Task: estimate the PET-OMat-S (machine-learned potential) result for Pt3IrSi4 in Cm (-0.5% uniaxial deformation along [001]).
Answer: atomic volume 15.0 Å^3/atom